Crystal	Symmetry	Case	Functional	off-diagonal share of the lattice thermal conductivity at 300 K in an MLIP-based BTE calculation [%]	Fractional four-phonon scattering rate Γ4/Γ_tot of heat-carrying phonons at 300 K from the Boltzmann transport equation (BTE) using an ML interatomic potential [%]	Phonon mean-free-path at a normalised accumulated thermal conductivity of 0.5 at 300 K (Peierls–Boltzmann equation, ML interatomic potential) [nm]	Lattice thermal conductivity κa at 300 K (Boltzmann transport, ML potential) [W/m·K]	BTE-calculated LTC along the b axis at 300 K using a machine-learning force field (MLFF) [W/m·K]	Lattice thermal conductivity along [001] at 300 K obtained by solving the BTE with MLIP force constants [W/m·K]	experimental value
Sr2GaGeN	P21/m	temperature: 300	Boltzmann equation in PET-MAD, on a structure that the potential relaxed and DFT didn't	3.22	8.8	26.7	3.07	5.26	2.21	-
Ba2ZnGe2O7	P-421m, No. 113	temperature: 300	Boltzmann equation in PET-OMat, on a structure that the potential relaxed and DFT didn't	14.74	8.6	41.6	2.22	2.22	1.57	-
β′-MoO3	-	temperature: 300	Boltzmann equation in PET-MAD, on a structure that the potential relaxed and DFT didn't	12.25	6.5	12.0	4.81	5.42	4.48	-
CaMg2Al2N4	P1, No. 1	temperature: 300, grain: 20	Boltzmann equation in PET-MAD, on a structure that the potential relaxed and DFT didn't	11.08	12.3	21.0	4.54	5.71	5.13	-
LaSc3B4O12	R32, No. 155	temperature: 300	Boltzmann equation in PET-MAD, on a structure that the potential relaxed and DFT didn't	28.98	17.5	5.0	2.32	2.32	2.67	LaSc3B4O12 (monoclinic, C2/c): thermal conductivity = 3.2 W/(m K) (single crystal, 300 K, undoped)
Ga4GeO7	Pmn21, No. 31	temperature: 300	Boltzmann equation in PET-MAD, on a structure that the potential relaxed and DFT didn't	9.77	20.7	19.6	2.83	3.46	3.36	-
CaSiTeO6	P312	temperature: 300	Boltzmann equation in PET-MAD, on a structure that the potential relaxed and DFT didn't	1.00	3.0	45.7	17.81	17.81	6.51	-
CaWO4	I41/a, No. 88	temperature: 300	Boltzmann equation in PET-MAD, on a structure that the potential relaxed and DFT didn't	13.83	5.4	9.0	2.88	2.88	2.46	thermal conductivity = 4.6 W/(m K) (single crystal)
Zn2VN3	Cmc21, No. 36	temperature: 300, grain: 20	Boltzmann equation in PET-MAD, on a structure that the potential relaxed and DFT didn't	0.46	5.9	234.0	31.35	31.50	32.22	-
MnO2	Pnma, No. 62	temperature: 300	Boltzmann equation in PET-OMat, on a structure that the potential relaxed and DFT didn't	0.80	6.1	61.4	20.70	72.24	19.03	MnO2 (phase not stated): thermal conductivity = 7.234 W/(m K) (298 K)
Sc6WO12	R-3, No. 148	temperature: 300	Boltzmann equation in PET-MAD, on a structure that the potential relaxed and DFT didn't	16.50	7.3	28.3	4.49	4.49	6.70	-
Li4Ca3Si2N6	C2/m	temperature: 300	Boltzmann equation in PET-MAD, on a structure that the potential relaxed and DFT didn't	12.00	10.0	9.3	4.32	3.48	4.22	-
BaZrTe3	Pnma, No. 62	temperature: 300, grain: 20	Boltzmann equation in PET-MAD, on a structure that the potential relaxed and DFT didn't	31.53	11.6	3.8	1.01	1.18	0.80	-
ZnGa2Te4	I-4, No. 82	temperature: 300	Boltzmann equation in PET-MAD, on a structure that the potential relaxed and DFT didn't	0.70	6.8	105.9	5.91	5.91	6.83	-
Y2ZrO5	Pnma, No. 62	temperature: 300	Boltzmann equation in PET-MAD, on a structure that the potential relaxed and DFT didn't	10.70	1.8	32.2	5.32	8.51	6.71	-
Zn2SiO4 phase III	-	temperature: 300	Boltzmann equation in PET-MAD, on a structure that the potential relaxed and DFT didn't	1.91	8.5	88.5	8.47	11.25	11.99	-
Ca2Mn3O8	C2/m	temperature: 300	Boltzmann equation in PET-OMat, on a structure that the potential relaxed and DFT didn't	2.35	2.9	47.2	9.51	15.14	16.01	-
Cu4TiSe4	P-43m	temperature: 300	Boltzmann equation in PET-MAD, on a structure that the potential relaxed and DFT didn't	4.00	18.0	97.6	3.06	3.06	3.06	-
Li2Sr2Ge5O13	P-1, No. 2	temperature: 300	Boltzmann equation in PET-MAD, on a structure that the potential relaxed and DFT didn't	42.00	14.0	8.1	1.49	1.05	1.49	-
Sr3CaO4	Cmmm	temperature: 300, grain: 20	Boltzmann equation in PET-MAD, on a structure that the potential relaxed and DFT didn't	5.00	10.0	34.9	6.38	6.72	6.56	-
LaP	Fm-3m, No. 225	temperature: 300	Boltzmann equation in PET-MAD, on a structure that the potential relaxed and DFT didn't	0.49	8.6	44.8	12.56	12.56	12.56	-
La3InSe6	Cmc21, No. 36	temperature: 300	Boltzmann equation in PET-MAD, on a structure that the potential relaxed and DFT didn't	9.72	5.4	46.7	1.73	1.38	1.85	-
PrZnSbO	P4/nmm	temperature: 300	Boltzmann equation in PET-OMat, on a structure that the potential relaxed and DFT didn't	5.40	7.8	6.9	3.08	3.08	0.78	-
MgSn(BO3)2	R-3	temperature: 300	Boltzmann equation in PET-MAD, on a structure that the potential relaxed and DFT didn't	2.00	3.1	49.3	14.92	14.92	10.90	-
ZnGa2O4	Fd-3m, No. 227	temperature: 300	Boltzmann equation in PET-OMat, on a structure that the potential relaxed and DFT didn't	4.00	4.0	109.7	18.59	18.59	18.59	thermal conductivity = 22.13 W/(m K) (spinel, single crystal, 298 K)
Al11O15N	P1, No. 1	temperature: 300	Boltzmann equation in PET-MAD, on a structure that the potential relaxed and DFT didn't	3.26	2.3	103.2	25.48	26.53	22.40	-
Cd3ZnS4	P-43m, No. 215	temperature: 300	Boltzmann equation in PET-MAD, on a structure that the potential relaxed and DFT didn't	1.48	26.5	140.7	10.27	10.27	10.27	-
ZnO	P63mc, No. 186	temperature: 300, grain: 50	Boltzmann equation in PET-MAD, on a structure that the potential relaxed and DFT didn't	0.24	15.1	132.1	49.50	49.50	63.03	ZnO (wurtzite, P63mc): thermal conductivity = 60 W/(m K) (in the basal plane), thermal conductivity = 69 W/(m K) (along c)
AgGa2AsSe2	I-4m2, No. 119	temperature: 300	Boltzmann equation in PET-MAD, on a structure that the potential relaxed and DFT didn't	4.55	24.1	13.7	2.60	2.60	1.16	-
CaY2Te4	P2/m, No. 10	temperature: 300	Boltzmann equation in PET-MAD, on a structure that the potential relaxed and DFT didn't	3.79	8.0	19.6	2.84	3.51	2.05	-
MgHgSe2	Pmn21, No. 31	temperature: 300	Boltzmann equation in PET-MAD, on a structure that the potential relaxed and DFT didn't	7.00	27.0	42.0	1.74	0.86	1.24	-
MgHgTe2	I-42d	temperature: 300	Boltzmann equation in PET-MAD, on a structure that the potential relaxed and DFT didn't	6.00	29.0	55.6	1.08	1.08	1.07	-